Computed values

amorphous hydrogenated silicon with 10 at.% hydrogen content (simulated as H12Si108), reaction Si-H + HCl → Si-Cl + H2 of one molecule with one Si-H bond, min. found across such bonds / r2SCAN+rVV10 (remark: this method missed its lab check on reaction energies; a learned potential made the glass; some cells of the glass have a lower form) / reaction energy (from the free gas and the empty glass, with the by-product removed to the gas, negative if favourable): -0.92 eV
sapphire (Al2O3), pair made of La on the Al site and a vacant O site, global-minimum configuration found for each charge state / DD-r2SCAN (remark: not checked against measurements) / relaxation volume (charge +1, Fermi level at the valence band top): 13.9 Å³ / relaxation volume (charge +1, Fermi level at the conduction band bottom): 21.9 Å³